DFT results

orthorhombic Ba2HgBi2 (Ibam, #72) by revTPSS → density of states N(E) averaged over approximately E_F ± 0.4 eV 0.243 states/eV per atom
triclinic NbSe2Br2 (P-1, #2), two-dimensional (2D) nanosheet, 1 ML by PBE+D3(BJ) → electron band mass 0.95 m0